DFT results

According to DFT-HSE06, Pt-site Mo in free-standing 1T-PtSe₂ single layer (remark: such sites, shapes and spins missed their lab check) has a net spin moment (charge -1) of 3 μB, a distance from the Mo atom to its nearest neighbour, Se (charge -1) of 2.61 Å and a Bader charge of the Mo atom (charge -1) of 1.25 e.

According to r²SCAN+rVV10, the reaction N-H* + TiCl4 → N-TiCl3* + HCl (first ligand exchange) on AlN(101̄0) surface with every top-layer Al capped by one NH₂ and every top-layer N capped by one H (A = 0.93 nm² per surface cell) (remark: not checked against measurements; other bonds change too) has a reaction energy (from the separated reactants to the separated products) of -0.58 eV, a reaction energy (from the separated reactants to the adsorbed products, before desorption) of -2.23 eV and a desorption energy of the gaseous product of 1.65 eV.

According to HSE06-D3//r²SCAN+rVV10, HfCp(NMe2)3 adsorbed on hydroxylated rutile SnO2(110), with 4.7 terminal OH and 4.7 bridging OH per nm² (coverage 0.78 per nm², reacted: HfC11H24N3 (with H from the surface, on O)) (remark: not checked against measurements; depends on the slab's thickness; other products may be lower) has a reactive adsorption energy from the gas (negative if exothermic) of -1.73 eV.

At the r²SCAN+rVV10//rev-vdW-DF2 level, the reaction SiCl3* → SiCl2* + Cl* on Sc/Si-terminated ScSi(010) (axes c < a < b) (remark: not checked against measurements; the program warned about an electronic state) shows a reaction energy (each species adsorbed separately) of -1.30 eV.

According to optB88-vdW//rev-vdW-DF2, the surface reaction cyclo[CH(SiI₂)CHCHCHCH]* → cyclo[CH(SiI)CHCHCHCH]* + I* on a CsCl-type RuSi(110) surface terminated by both Ru and Si (remark: not checked against measurements) has a reaction energy (each species adsorbed separately) of -0.26 eV.

According to DFT-r2SCAN, an O vacancy near the interface of amorphous SiO2 on amorphous InGaZnO4 (0.3 Å into the amorphous SiO2 from interface 1, at a site bonded to 1 In + 1 Si + 1 Zn, Fermi level at the VBM of amorphous InGaZnO4, against O2 molecules) (remark: one site in one model; a nearby site is lower; a lower state of another sort isn't counted; not converged with the cell's size; not checked against measurements) has a formation energy (charge +2) of 1.67 eV.

According to r²SCAN + transition-state theory, interstitial hydrogen in amorphous indium gallium zinc oxide (In:Ga:Zn = 3:1:2) (simulation cell of 168 atoms, sample ID 6) (remark: a learned potential made the glass; not checked against measurements) has a ratio of the proton's diffusivity to the deuteron's (at 100 °C) of 1.2, a ratio of the proton's diffusivity to the deuteron's (at 200 °C) of 1.2, a ratio of the proton's diffusivity to the deuteron's (at 300 °C) of 1.2 and a ratio of the proton's diffusivity to the deuteron's (at 400 °C) of 1.2.

According to PBEsol ΔSCF on r²SCAN+rVV10 geometries, a surface Ni atom (bonded to 5 Si, and to Al of the adsorbate; 0.1 Å below the adsorbate-free surface's top heavy atom) beside reacted AlMe3 (split into C2H6Al (on Ni and Si) and CH3 (on Si)) on clean NiSi(010) slab (Miller indices referred to the Pnma cell with b shortest) (0.89 nm⁻² coverage) (remark: its lab check passed, but had no case like this; the thin slab distorts; the surface is metastable, as it has a lower form; other products may be lower) has a core-level Ni 2p3/2 binding-energy shift (relative to the substrate's own line) of -0.57 eV.